First-principles data

| formula | space group | case | functional | remark | result |
|---|---|---|---|---|---|
| the reaction Ru(cymene)(chd)* + O* → Ru(chd)* + cyclo[C(CH(CH3)2)CHCHC(CH3)(O)CHCH]* on Ru(10-15) | - | chd: 1,3-cyclohexadiene, cymene: p-cymene | harmonic transition-state theory on rev-vdW-DF2 | this method missed its lab check on barriers; an adsorbate's ring lies on the surface, and has nearly left its metal; the barrier may be far too high, as the path may not begin at the reactant's lowest pose | log10 of the forward rate constant in s⁻¹ at 200 °C, per site at unit coverages -17.6; log10 of the forward rate constant in s⁻¹ at 300 °C, per site at unit coverages -12.3; log10 of the forward rate constant in s⁻¹ at 400 °C, per site at unit coverages -8.6 |
| bare C54-phase TiSi₂(001) | - | N atom (in C9H24N3Ti; bonded to 2 C and Ti; one of 2 alike) of reacted Ti(NEtMe)4 (split into C9H24N3Ti (on Si and Ti) and C3H8N (on Ti)), coverage 0.64 × 10¹⁴ cm⁻² | r²SCAN+rVV10 | the thin slab distorts; the surface is metastable, as it has a lower form; other products may be lower | distance from N to its nearest bonded C neighbour 1.45 Å; longest N-C bond distance 1.46 Å; interatomic distance between bonded N and Ti atoms 1.95 Å; perpendicular height above the outermost heavy atom of the adsorbate-free substrate 3.4 Å |
| polar orthorhombic (Pca21) HfO₂ with Tb on 12.5% of the cation sites and compensating vacancies on 3.12% of the O sites | - | cell relaxed to zero stress, single Hf₂₈Tb₄O₆₂ SQS, all units switched together via the tetragonal structure | PBEsol | the same calculation in r2SCAN+rVV10 missed its lab check; real films switch at far lower fields | ideal coercive field from the steepest point of the switching energy profile, forward 9.0 MV/cm; intrinsic coercive field from the maximum slope of the switching path, backward 2.3 MV/cm |
| hydroxylated bixbyite In2O3(111), with 3.4 bridging OH per nm² | - | N atom (in C6H18N3Sn; bonded to 2 C and Sn, and to In of the surface; one of 2 alike) of the adsorbed product of the step O-H* + Sn(NMe2)4 → O-Sn(NMe2)3* + HNMe2, coverage 0.56 per nm² | PBEsol ΔSCF on r²SCAN+rVV10 geometries | its lab check passed, but had no case like this; the product may have lower forms | N 1s core-level binding energy (CLBE, from the surface's pre-adsorption vacuum level, aligned to one measured peak) 403.28 eV |
| (111)-oriented Cu₂O with a clean surface | - | etch step COF2(g) → COF (on 1 Cu and 1 O) + F (on 2 Cu), with the surface's Cu-Cu formed, and Cu-Cu, Cu-Cu, Cu-O and Cu-O parted (COF2 breaking its C-F bond), surface unit cell of 1.24 nm² | RPBE//r²SCAN+rVV10 | not checked against measurements; the adsorbed state is a chemically bound adduct; the path starts from an adduct; the reference surface relaxed to a lower form; the surface is metastable, as it has a lower form | binding energy of the reactant on the surface before reaction (negative if bound) 0.14 eV |
| titanium diffusion along the Σ5 (310)[001] symmetric tilt grain boundary in fcc aluminum | - | - | PBEsol | the same calculation in r2SCAN missed its lab check; may depend on the cell's width | Em(Ti_Al–V_Al) along [13̄0] 1.16 eV |
| unfunctionalized GaN(101̄0) | - | ordered monolayer of the thiol C6H5F9S (R-SH → RS* + H*, R = 1H,1H,2H,2H-perfluorohexyl, H* on a surface anion), 2.43 molecules/nm², 2 per cell | rev-vdW-DF2 | this kind of calculation missed its lab check; such tilts were far too large | mean θ_tilt (tail axis to surface normal) 58 ° |
| Q³ α-cristobalite SiO₂(101) surface (4.9 SiOH nm⁻²) | - | band of the Si-O stretch of O bonded to Ge and Si (mixed with the bend of OH bonded to Ge; Ge-O stretch of O bonded to Ge and Si; 2 modes per cell) at the reacting site before the step Ge-O-H* + HfCl4 → Ge-O-HfCl3* + HCl (earlier: GeCl4 binds at O-H and loses Cl as HCl, then H2O replaces the grafted group's Cl with OH, releasing HCl (three times)), 1.6 nm² supercell | r²SCAN+rVV10 | such values missed their lab check in r2SCAN+rVV10 | intensity-weighted band centre (harmonic) 1123 cm^-1; harmonic frequency with H replaced by D 988 cm^-1 |
| monoclinic HfO2 | P21/c | Nb on Hf's site next to Zr on Hf's site, charge -1, spin 1, about C1 symmetry, nucleus: Hf with 7 O at 2.06 to 2.25 Å, 3.39 Å from the atom with the most spin | HSE06 | hardly checked against measurements for such a metal; the isotropic part lacks core polarization | ¹⁷⁷Hf Fermi contact hyperfine interaction 6.14 MHz; dipolar ¹⁷⁷Hf hyperfine coupling constant T (A∥ = a_iso + 2T) -0.16 MHz |
| near-interface Si dangling bond with two C and one N back-bonds at nitrided SiO₂ on 4H-SiC(112̄0) | - | 0.6 Å into the 4H-SiC from interface 1, total charge 0, reaction: Si• + H2O → Si-OH + H | HISS + transition-state theory with a kT/h prefactor | one path at one site in one model; the bonds that change differ from those named; not checked against measurements | log10 of the ZPE-corrected reverse rate constant in s⁻¹ at 125 °C -1.8; log10 of the ZPE-corrected reverse rate constant in s⁻¹ at 400 °C 4.5 |
| amorphous phase of Hf₂Si₂O₅N₂ | - | reaction Hf-O + H2 → Hf-H + H-O of one molecule with one Hf-O bond, single typical site: bond length 2.33 Å, Hf under attack with 5 O and 2 N neighbors, departing O with 1 Si and 2 Hf neighbors at 87° and 108° to the bond | r²SCAN+rVV10 | a learned potential made the glass; the attacked bond doesn't fully break | ZPE correction to the TS energy (relative to the gas-phase molecule and the empty glass) 0.14 eV |
| non-crystalline In-Ga oxide of metal composition In:Ga = 1:2 | - | 48 Ga atoms, quenched structure 4, no defects | r2SCAN | not checked against measurements; a learned potential made the glass | initial-state ΔBE(Ga 1s), avg. of the 26 atoms bonded to 4 O vs. avg. of all Ga 0.04 eV; initial-state ΔBE(Ga 1s), avg. of the 19 atoms bonded to 5 O vs. avg. of all Ga -0.01 eV; initial-state ΔBE(Ga 1s), avg. of the 3 atoms bonded to 6 O vs. avg. of all Ga -0.29 eV |
| SiF₂N(CH₃)₂* → N(CH₃)₂* + SiF₂* on the Si-terminated ZrSi₂(021) surface (c < a < b) | - | - | RPBE//rev-vdW-DF2 | - | activation barrier relative to the adsorbed reactant 0.86 eV |
| Ti₂CN | I4₁/amd, #141 | vacancy-assisted rhenium migration, ordered compound, not a random alloy, X_Ti–V_Ti pair (X = migrating atom) | optB86b-vdW on r²SCAN geometries | not checked against measurements; activation energies built on it missed their lab check | migration energy along [100] 4.47 eV; upper bound on the barrier to 3D long-range migration, Em 4.92 eV; E_saddle,max (solute hops) − E_min (solute–vacancy pair) 4.35 eV |
| ordered Hf₀.₅Zr₀.₅O₂ | Pc, #7 | W_Hf–La_Zr complex, ordered alloy, lowest-energy configuration for each charge state | r2SCAN | not checked against measurements | Ω_rel for q = +1 with EF at the valence-band maximum 9.9 Å³; trace of the relaxation volume tensor for q = +1, EF at the CBM 12.0 Å³; biaxial strain coefficient of the formation energy ((001) plane, tensile strain positive) in charge state +1, Fermi energy at the valence-band maximum -195 meV/%; dE_f/dε (uniaxial stress ∥ [100], tensile ε > 0, q = +1, EF = E_VBM) -87 meV/% |
| amorphous In-Zn oxide (In:Zn = 2:1) | - | O atom (bonded to 2 In and 2 Zn; 2.89 Å from the defect) at interstitial H (charge -1; as H on metal; nearest metals Zn at 1.6 Å, Zn at 1.8 Å, Zn at 2.9 Å, In at 2.9 Å and In at 3.1 Å) | r2SCAN | not checked against measurements; a learned potential made the glass; usually not the lowest form at this charge; without the cell's charged background, about 0.2 eV higher per unit of positive charge; with the core hole its sign may differ | initial-state O 1s core-level shift (CLS) from the mean O binding energy in the defect-free film -0.15 eV; initial-state O 1s core-level binding energy shift relative to the same atom in the defect-free structure -0.03 eV |
| CaO (calcium oxide) | Fm3̄m, #225 | sheared along [110] on (001), cell otherwise free to relax | r2SCAN | - | shear component of the Cauchy stress at an imposed shear strain of 1.4% 1.11 GPa; shear component of the Cauchy stress at an imposed shear strain of 3.5% 2.77 GPa; shear component of the Cauchy stress at an imposed shear strain of 7% 5.42 GPa; shear component of the Cauchy stress at an imposed shear strain of 10.5% 7.85 GPa; shear component of the Cauchy stress at an imposed shear strain of 14% 9.95 GPa; shear component of the Cauchy stress at an imposed shear strain of 17.5% 11.6 GPa |
| excess Mg atom in non-crystalline Zn₂SiO₄ | - | Fermi energy at midgap | DD-PBE0 on r²SCAN geometries | not checked against measurements; a learned potential made the glass | energetically favoured charge state 2 e |
| reaction Ni(CH2CHCH2)(Cp)* + H* → Ni(Cp)* + CH3CHCH2* on Ni-terminated δ-Ni2Si(100) (axes b < a < c) precovered with 7.6 H per nm² | - | 1.05 nm² surface supercell | harmonic transition-state theory on r²SCAN+rVV10//rev-vdW-DF2 | the same calculation in rev-vdW-DF2 missed its lab check on clean surfaces' barriers; the layer rearranges into a higher form than its reference, and a lower one may exist; an adsorbate's ring lies on the surface, and has nearly left its metal; the barrier may be too low, as DFT didn't follow the whole path; DFT didn't follow the whole path; may be too fast, as any rise to the separated fragments isn't counted | log10 of the forward rate constant in s⁻¹ at 200 °C, per site at unit coverages 3.6; log10 of the forward rate constant in s⁻¹ at 300 °C, per site at unit coverages 5.2; log10 of the forward rate constant in s⁻¹ at 400 °C, per site at unit coverages 6.4 |
| Ta(CH₃O)₅(NH₃)* dissociation to Ta(CH₃O)₅(NH₂)* + H* over ε-TaN(101̄1) with N termination | - | - | RPBE//rev-vdW-DF2 | the barrier may be too low, as DFT didn't follow the whole path | activation barrier relative to the adsorbed reactant 1.11 eV |
| non-crystalline In-Zn oxide of metal composition In:Zn = 1:1 | - | O atom (bonded to 2 In and 2 Zn; 3.12 Å from the defect) at an O vacancy (charge 0; the missing O was bonded to 2 In and 2 Zn; nearest metals In at 1.4 Å, Zn at 1.7 Å, In at 2.6 Å, Zn at 2.7 Å and Zn at 3.0 Å) | HSE06 on r²SCAN geometries | such values missed their lab check; a learned potential made the glass; it may ionize in a larger cell | C_Q(¹⁷O) -2.06 MHz |
| β-Si3N4(0001) with 6.0 NH2 and 6.0 NH per nm² | - | etch step (*N)2(*NH)Si(CF3) + HF(g) + H2O(g) → (*N)2SiF(CF3) + *NH2 + H2O(g) (HF breaking the Si-N back bond (to *NH), with H2O as the proton's relay), 1.50 nm² cell | HSE06-D3(BJ)//r²SCAN+rVV10 | r2SCAN+rVV10 missed its lab check on barriers; a lower path may exist; a proton is already shared or passed in the adsorbed state; the path runs on past a lower adduct | energy barrier from the adsorbed reactants to the transition state 2.36 eV; maximum energy increase from any state to any later state along the reaction path, counting desorption 2.68 eV |
| the reaction Sc(Me-amd)Cp2* → ScCp2* + Me-amd* on Al/Sc-terminated Al3Sc(111) precovered with 2.5 CH3CH(CH2)CH3 per nm² | - | 2.03 nm² cell, Me-amd: N,N'-dimethylacetamidinate | rev-vdW-DF2 | this method missed its lab check on clean surfaces' barriers; the barrier may be far too high, as the path may not begin at the reactant's lowest pose | activation barrier relative to the adsorbed reactant 2.41 eV; saddle-point energy with respect to the gaseous reactant 1.04 eV |
| polar orthorhombic (Pca21) ZrO₂ with Na on 6.25% of the cation sites and compensating vacancies on 4.69% of the O sites | - | stress-free, one Zr₃₀Na₂O₆₁ SQS, monodomain, 1 = long axis, 3 = polarization direction with fluorite as the nonpolar reference | r²SCAN+rVV10 | - | clamped-ion piezoelectric constant e33 0.52 C/m2; internal-strain part of the piezoelectric stress constant e33 -1.32 C/m2; clamped-ion elastic modulus C33 403 GPa |
| amorphous In-Ga-Zn oxide (In:Ga:Zn = 5:1:3) | - | O atom (bonded to 1 In, 1 Ga and 2 Zn at 1.88 to 2.25 Å), defect-free, quenched sample 6 | HSE06 on r²SCAN geometries | such values missed their lab check; a learned potential made the glass | C_Q(¹⁷O) -2.79 MHz |
| GeSi3 | P-4m2 | Ni on Ge's site, an ordered alloy | r2SCAN | - | unpaired-spin count for q = +1 1; Ni local moment for q = +1 (PAW sphere) 0.27 μB |
| NbAl₃ (niobium trialuminide) | I4/mmm, #139 | vacancy-assisted copper migration, substituting for Al, as a complex with a vacant Al site | RPBE on r²SCAN geometries | not checked against measurements | solute–vacancy binding energy (positive = attractive) -0.16 eV |
| CF₃C(O)O(a) → CF₂C(O)O(a) + F(a) on the Ir(111) surface with a preadsorbed fluorine density of 7.8 atoms/nm² | - | 1.03 nm² surface supercell | harmonic transition-state theory on optB88-vdW//rev-vdW-DF2 | the same calculation in rev-vdW-DF2 missed its lab check on clean surfaces' barriers | log10 of the forward rate constant in s⁻¹ at 200 °C -0.7; log10 of the forward rate constant in s⁻¹ at 300 °C 1.6; log10 of the forward rate constant in s⁻¹ at 400 °C 3.3; log10(k_rev/s⁻¹) at 300 °C, per site at unit coverages 9.6 |
| Pd₂Si (palladium silicide) | P6̄2m, #189 | Fe₂P-type, uniaxial tension along [101̄0], other stress components relaxed | r2SCAN | past the first instability in r2SCAN | d(Pd–Si) of the most stretched bond at tensile strain ε = 20% 2.879 Å; d(Pd–Si) of the most stretched bond at tensile strain ε = 22.5% 2.997 Å; d(Pd–Si) of the most stretched bond at tensile strain ε = 25% 3.117 Å; d(Pd–Si) of the most stretched bond at tensile strain ε = 27.5% 3.231 Å; d(Pd–Si) of the most stretched bond at tensile strain ε = 30% 3.340 Å; d(Pd–Si) of the most stretched bond at tensile strain ε = 32.5% 3.448 Å |
| NiSi | Pnma | cleavage on the (100) plane, MnP-type structure, axes b < a < c, cut between atomic planes 0.73 Å apart, with Si outermost on both sides | r2SCAN | - | decohesion stress at 1.4 Å opening without atomic relaxation 18.0 GPa; decohesion stress at 1.9 Å opening without atomic relaxation 7.69 GPa; decohesion stress at 2.6 Å opening without atomic relaxation 2.71 GPa; decohesion stress at 3.6 Å opening without atomic relaxation 0.54 GPa |
| polar orthorhombic Hf₀.₅Zr₀.₅O₂ doped with 3.12% Sr (cation-site basis) with both compensating (1.56%) and uncompensated (3.12%) vacancies on the O sites | - | stress-free, one Zr₁₆Hf₁₅SrO₆₁ SQS, monodomain, 1 = long axis, 3 = polarization direction with fluorite as the nonpolar reference | LDA | not checked against measurements | piezoelectric stress coefficient e33 -1.50 C/m2; piezoelectric stress coefficient e31 -0.76 C/m2; piezoelectric stress coefficient e32 -1.30 C/m2; piezoelectric stress coefficient e15 0.03 C/m2; piezoelectric stress coefficient e24 0.78 C/m2 |
| an O vacancy near the interface of ZrO2/SiO2 on Si(001) | - | 2.8 Å into the amorphous ZrO2 from interface 3, the second interface of SiO2 with ZrO2, at a site bonded to 4 Zr, Fermi level at the VBM of Si, against O2 molecules | r2SCAN | one site in one model; not checked against measurements | formation energy of the +1 charge state 6.08 eV; formation energy of the 0 charge state 6.23 eV |